crystal  method  remark  result
gas-phase reaction SiH2F2 → SiHF + HF  ωB97M-V//PBE0-D3(BJ)  not checked against measurements  heat of reaction, ΔH, at 298 K 332.6 kJ/mol
gas-phase protolysis TiCpCl3 + CH3OH → Ti(CH3O)CpCl2 + HCl  PBE0-D3(BJ)//ωB97X-D3(BJ)  the same calculation in ωB97M-V missed its lab check on transition metals' reaction enthalpies  reaction enthalpy ΔH_r (298 K) 4.2 kJ/mol